At the HSE06 on r2SCAN+rVV10 geometries level, rock salt GaN with Mg on 16.7% of the cation sites and Ti on 16.7% of the cation sites (stress-free, one quasi-random Ga32Mg8Ti8N48 cell) (remark: the same calculation in r2SCAN+rVV10 missed its lab check) shows an energy referenced to the wurtzite polymorph of 497.6 meV per formula unit.
At the r2SCAN + harmonic transition-state theory level, O vacancy in the vicinity of the a-InGaZnO4/a-Al2O3 interface (0.2 Å into the amorphous InGaZnO4 from interface 1, total charge +1, reaction: H in the O vacancy → the vacancy + H on a nearby anion) (remark: one path at one site in one model; only H's modes are counted; no tunnelling; not checked against measurements) shows a H/D KIE for the forward step at 125 °C of 1.9 and a H/D KIE for the forward step at 400 °C of 1.6.
According to B3LYP-D4/C-PCM with no outer waters, aqueous [TaCl6]⁻ (octahedral, singlet) has a Ta-Cl distance of 2.386 angstrom.
According to r2SCAN+rVV10, the etch step *Ti + *OH + HF(g) → *Ti-F + H2O(g) (HF turning OH into H2O; once the site has reacted with 1 HF) on clean anatase TiO2(101) (periodic surface cell, 1.16 nm² in area) has a bond length of the newly formed Ti–F bond in the product state of 1.96 angstrom.